GaAl₃As₃Sb in R3m, #160 was studied in PET-OMAD-S (machine-learned potential), where its VRH shear modulus G equals 34.10 GPa, its E_VRH equals 86.32 GPa, its single-crystal elastic constant C11 equals 113.3 GPa, its single-crystal elastic constant C12 equals 38.69 GPa, its single-crystal elastic constant C13 equals 31.84 GPa and its single-crystal elastic constant C33 equals 121.0 GPa.
ceria (CeO₂) in Fm3̄m, #225 (under biaxial strain of -1% in the (001) plane) was studied in DFT-r2SCAN, where its lowest zone-center optical phonon frequency (negative if imaginary) equals 281.8 cm^-1, its orientation-averaged phonon thermal conductivity at 300 K equals 16.79 W/m-K, its lattice thermal conductivity perpendicular to the c axis at 300 K equals 16.83 W/m-K, its lattice thermal conductivity parallel to c (300 K) equals 16.70 W/m-K and its average lattice thermal conductivity of the isotopically pure crystal at 300 K equals 16.82 W/m-K. In the lab, unstrained CeO2 (Fm-3m) shows a thermal conductivity of 11.5 W/(m K) (ceramic, 311 K, not fully dense, bulk density 6.20 g/cm3, high vacuum apparatus) and a thermal conductivity of 12.1 W/(m K) (ceramic, 99+% pure, density 7.0 g/cm3). In the lab, unstrained CeO2 (cubic, Fm-3m) shows a thermal conductivity of 12.1 W/(m K).
the Li-Mg-Pt-Bi compound LiMgPtBi in F4̄3m, #216 was studied in DFT-HSE06, where its heat of formation equals -0.58 eV atom⁻¹.
Within DFT-HSE06, Cd₂Zn₃S₄Se in I4̄m2, #119 (cell parameters taken from Mg₂Zn₃S₄Se) is found to have a calculated smallest direct gap of 2.452 eV.
HfGe₂Si₃N₈ in R3̄m, #166 was studied in DFT-r2SCAN, where its lowest zone-center optical phonon frequency (negative if imaginary) equals 104.4 cm^-1, its orientation-averaged phonon thermal conductivity at 300 K equals 12.94 W/m-K and its lattice thermal conductivity perpendicular to the c axis at 300 K equals 11.96 W/m-K.
AlB₂N₃ in Imm2, #44 was studied in DFT-PBEsol (remark: without LO-TO splitting), where its top zone-centre optical mode equals 944 cm^-1.
CoCuW₂P₄ (cobalt copper tungsten phosphide) in P3̄m1, #164 was studied in DFT-r2SCAN, where its electronic DOS in a window of about ±0.2 eV centered on the Fermi energy equals 0.419 states/eV per atom.
the Ca-Au-Pd compound Ca₂AuPd in P4/mmm, #123 was studied in DFT-PBEsol, where its heat of formation equals -0.68 eV atom⁻¹.